With HSE06, we obtain for Ni_i^{×} in monoclinic Ni4PtIr3Si8 in #6 (32-atom cell, from the pure elements) (remark: doubtful: it includes the strain energy of another functional's geometry) an E_f of 0.11 eV.